First-principles data

DFT (r2SCAN) run on orthorhombic WInO4 (space group Cmmm) (remark: the magnetic order is undecided) finished: magnetic moment per atom = 0.2 μB/atom
DFT (r2SCAN) run on trigonal Sr2BaO3 (space group P-3m1) finished: equilibrium crystal shape (ECS) elongation = 1.01, flatness of the equilibrium crystal shape = 1, proportion of the equilibrium particle surface occupied by the dominant facet type = 100 %, average surface energy γ_avg of the Wulff particle = 0.51 J/m², energy of formation for a particle 5 nanometres in size = -2.803 eV atom⁻¹, sphericity of the Wulff shape = 0.81
r²SCAN+rVV10 run on Cd2ZnTe2Se (space group Cmc21) finished: formation energy per atom = -0.6 eV atom⁻¹
DFT (r2SCAN) run on SrRh6Ge4 (space group P-6m2) finished: crystallographic density Dx = 9.56 g/cm^3, decomposition energy ΔEd (compound minus competing phases) = -30 meV per atom, cohesion energy = 5.22 eV atom⁻¹, density of states at the Fermi level = 0.38 per eV per atom
DFT (r2SCAN) run on (021) orthorhombic Pt3Pr2 surface (space group Cmce) finished: surface energy per unit area = 1.2 J/m²
DFT (r2SCAN) run on Nb3Ni3Ga2 (space group Cmcm), (001) surface (remark: on (001), with the saddle 0.13 eV below the gas) finished: energy barrier for dissociating gaseous H2O on the surface (r²SCAN) = 0.00 eV
r²SCAN0 run on monoclinic CuSr11Ba24O36 (space group Pm) finished: calculated bandgap = 3.8 eV
RPBE run on (001) eta-trimanganese dinitride surface finished: H adsorption energy (RPBE) = 0.47 eV
the study of adsorption in BEEF-vdW (on RPBE's structures) run on (100) monoclinic RhNiY3 surface (space group P21/m) finished: σ_BEEF-vdW(ΔE_ads(H)) = 0.13 eV, Bayesian error estimate for the CO adsorption energy (BEEF-vdW) = 0.42 eV, Bayesian error estimate (BEEF-vdW) for the difference in hydrogen and CO adsorption energies = 0.35 eV
r²SCAN+rVV10 run on (30-1) monoclinic W2Sc5C7 surface (space group C2/m) finished: surface energy per unit area = 1.7 J/m²
DFT (r2SCAN) run on (201) tetragonal V4Ta11 surface (space group P42/mnm) finished: work function = 3.9 eV
DFT (r2SCAN) run on Fe2RhB2 (space group P4/mbm), (301) surface finished: work function = 4.5 eV
DFT (r2SCAN) run on (001) tetragonal Hf2SiAs3 surface (space group P-4m2) (remark: on (001), N next to Hf, H to As) finished: energy barrier for NH3 dissociation from the molecularly adsorbed state (r²SCAN) = 1.54 eV, energy barrier for dissociating gaseous NH3 on the surface (r²SCAN) = 0.89 eV, r2SCAN energy of NH3 fragments coadsorbed on neighboring sites = 0.54 eV, energy of the NH3 dissociation transition state with the r2SCAN functional = 0.893 eV
DFT (r2SCAN) run on triclinic Zr15PoO32 (space group P1) finished: magnetic moment per atom = 0.0 μB/atom
RPA, on RPBE's structures run on B2 NiAl (space group Pm-3m), (110) surface finished: RPA adsorption energy of OH = -0.58 eV
DFT (r2SCAN) run on orthorhombic Pd5Co3 (space group Cmmm) finished: average energy of a set of vacancies = 1.25 eV
DFT (r2SCAN) run on tetragonal Nb2Ta2BaO6 (space group P4/mmm) finished: cell volume per atom = 13 Å^3/atom
DFT (r2SCAN) run on La3Mg3Ni2 (space group C2/m) finished: bulk modulus B = 46 GPa
HSE06+D3 run on tetragonal SnCdSb2 (space group I-42d) finished: formation energy per atom = 0.0 eV atom⁻¹
TASK run on cubic perovskite strontium metagermanate finished: calculated difference between the minimum direct gap and the fundamental gap with the TASK functional = 0.80 eV
DFT (LDA) run on tetragonal V5SiC2 (space group I4/mcm) finished: shear modulus G = 193 GPa, tensile modulus = 469 GPa
DFT (r2SCAN) run on Cr3Si (space group Pm-3n) finished: formation energy per atom = -0.2 eV atom⁻¹ [lab value: formation enthalpy -138.1 kJ/mol (A15)]
DFT (r2SCAN) run on hexagonal Nd3NaGeS7 (space group P63) (remark: no self-trapped carrier was found) finished: self-trapped hole (STH) binding energy = 0.00 eV
DFT (r2SCAN) run on monoclinic AgAsO3 (space group C2/c), neutral vacant oxygen site (VO) finished: ΔM_tot per vacancy = 0.00 μ_B
r²SCAN+rVV10 run on BiIn4Te3 (space group I4/mmm) finished: formation energy per atom = -0.3 eV atom⁻¹
DFT (r2SCAN) run on hexagonal AlNiY (space group P-62m) finished: calculated bandgap = 0.0 eV
r²SCAN (on a learned potential's structures, which DFT didn't relax again where its forces were small, with any size correction from that potential's own relaxations) run on orthorhombic Ta2Ba2O7 (space group Cmcm) finished: interstitial Cu migration barrier along the lowest-energy path = 0.184 eV
DFT (r2SCAN) run on Mn5Si (space group C2/m), (11-2) surface finished: work function = 4.3 eV
derived from HSE06, and from the study of doping limits (r²SCAN, against HSE06's band edges) run on hexagonal molybdenum dinitride (MoN2) (space group P-6m2) finished: doping-limit window width = 3.88 eV
DFT (r2SCAN) run on tetragonal Hf3Si2 (space group P4/mbm) finished: equilibrium crystal shape (ECS) elongation = 1, flatness of the equilibrium crystal shape = 1.02, average surface energy γ_avg of the Wulff particle = 2.18 J/m², energy of formation for a particle 5 nanometres in size = -0.539 eV atom⁻¹, sphericity of the Wulff shape = 0.96
DFT (r2SCAN) run on TlC4N4H2 (space group C2/c) finished: formation energy per atom = 0.1 eV atom⁻¹
DFT (r2SCAN) run on (10-11) rhombohedral Co5U surface (space group R-3m) finished: E_ads(H) from r2SCAN = -0.93 eV, E_ads(S) from r2SCAN = -3.03 eV, hydrogen adsorption energy minus sulfur adsorption energy with the r2SCAN meta-GGA functional = 2.10 eV